Simulation summary

formula & symmetry & system & method & remark & result \\
\hline
potassium manganese chloride (KMnCl$_{3}$) & No. 11 & v$_{K}$ (q = 0), 30-atom supercell, elemental reference states & DFT (PBEsol) & not the ground state & energy of formation 3.70 eV \\
Ba5CaMg4 & P4/mmm & - & HSE06 hybrid DFT & - & mean density of states in a window of roughly ±0.4 eV centred on E$_{F}$ 0.857 states/eV per atom \\
MgSe & I-43m & - & HSE06 hybrid DFT & - & atomic volume 33.0 Å3/atom \\
Nb$_{5}$Te$_{4}$ & No. 87 & As$_{Nb}$ (7-fold site), 1/15 substitution & HSE06 hybrid DFT & doubtful: the cells may differ in a second way, such as a distortion that only some of them made, so their differences needn't come from the stated change & energy of substitution 0.85 eV \\
Ag$_{2}$Pd$_{7}$Ca$_{3}$ & No. 12 & - & TM & - & mean density of states in a window of roughly ±0.4 eV centred on E$_{F}$ 0.486 states/eV per atom \\
AgTiZr & - & (101) slab, slab thickness of about 10 Å & DFT (PBEsol) & - & unit-cell edge length a 3.455 Å; lattice parameter b 9.912 Å; ⟨d$_{NN}$⟩ 2.793 Å; thickness excluding van der Waals radii 8.572 Å \\
MgCa$_{2}$Sr$_{2}$ & No. 139 & - & r2SCAN+SOC & - & theoretical bandgap energy 0.00 eV \\
Ga$_{4}$Zn$_{3}$PtLa$_{2}$ & No. 115 & Zn$_{La}$ (q = 0), 30-atom supercell & r2SCAN meta-GGA & - & mean density of states in a window of roughly ±0.4 eV centred on E$_{F}$ 0.399 states/eV per atom \\